{"compound": "bixbyite In2O3", "space_group": "Ia-3", "system": "Zn on In's site next to a vacancy of In, charge -1, spin 1/2, on the In site with 6 O at a mean 2.18 Å and the In site with 6 O at a mean 2.19 Å, about C1 symmetry, nucleus: In with 5 O at 2.09 to 2.20 Å, 3.36 Å from the atom with the most spin", "method": "r2SCAN on HSE06 geometries", "quadrupole coupling eQVzz/h of ¹¹⁵In [MHz]": 298, "net spin on the atom (in its Voronoi cell) [electrons]": 0.000}
{"compound": "GaInO4Zn", "space_group": "P2/m, #10", "system": "Zn_Ga–Ga_Zn complex, Ga and Zn ordered in rows, charge +1, spin 1/2, about C1 symmetry, nucleus: In with 6 O at 2.15 to 2.21 Å, 4.68 Å from the atom with the most spin", "method": "HSE", "quadrupole coupling eQVzz/h of ¹¹⁵In [MHz]": 143, "field-gradient asymmetry η": 0.71, "net spin on the atom (in its Voronoi cell) [electrons]": 0.000}